Simulation summary

amorphous InGaZnO4 of low density (5.53 g/cm³), O atom (neighbours Ga at 1.82 Å (which has 4 O), Ga at 1.89 Å (3 O), In at 2.06 Å (5 O); 3.01 Å from the defect) at an O vacancy (charge 0; the missing O was bonded to 2 In, 1 Ga and 1 Zn; nearest metals Ga at 1.4 Å, Zn at 1.6 Å, In at 2.5 Å, In at 2.9 Å and Ga at 3.1 Å), 1 eV broadening, energy scale calibrated to ZnO's measured peak; r²SCAN with half a core hole (remark: such values missed their lab check; a learned potential made the glass); onset of the O K-edge absorption (where the cross-section reaches 0.25 Mb) 532.43 eV; centroid of the O K-edge absorption (over 528 to 548 eV) 539.02 eV; peak energy of the O K-edge absorption (the only peak) 537.9 eV